Computed values

Crystal; Symmetry; lab value; Theory; Remark; Formation enthalpy [eV/atom]
tetragonal Co2YBGe; I4mm; -; DFT-HSE06; doubtful: it includes the strain energy of another functional's geometry; -0.3
tetragonal GaAgZr2; P4/mmm; -; r2SCAN+SOC; -; -0.3
tetragonal InFeZr2; P4/mmm; -; DFT-PBEsol; -; -0.3
Ti3Al; P63/mmc; formation enthalpy = -100.4 kJ/mol (300 K); DFT-r2SCAN; -; -0.3
MoPtAl2; P4/mmm; -; DFT-HSE06; -; -0.7
MnFe2In; Fm-3m; -; LAK; not the ground state; 0.3
monoclinic CdZnCa2Si2; C2/m; -; SG4; -; -0.4
monoclinic GaInRb2S4; P2/m; -; SCAN; doubtful: it includes the strain energy of another functional's geometry; -1.0
hexagonal HfTiS4; P-6m2; -; MS-B86bl; doubtful: it includes the strain energy of another functional's geometry; -1.2
orthorhombic Hg2MgO3; Pmm2; -; SevenNet-l3i5 (machine-learned potential); -; -1.0
trigonal Bi2Cu2LaBa; P-3m1; -; optPBE-vdW; -; -0.6
cubic SnZnCo2; Fm-3m; -; DFT-PBEsol; -; -0.1
orthorhombic Zn4CdS4Se; Imm2; -; DFT-PBEsol; -; -0.7
rhombohedral Pb2Se3S; R-3m; -; DFT-HSE06; -; 0.0
Zn2Hg4Se3S3; P1; -; DFT-r2SCAN; -; -0.5
orthorhombic Ga4AuAg5Ca2; Immm; -; r2SCAN+SOC; -; -0.3